DFT results

| crystal | symmetry | method | largest effective transverse piezoelectric coefficient of a clamped film [C m⁻²] | (e<sub>31</sub>,f²/ε)_max [GPa] |
|---|---|---|---|---|
| monoclinic Ba<sub>5</sub>Bi<sub>2</sub>O<sub>10</sub> | No. 9 | r2SCAN | 0.23 | 0.31 |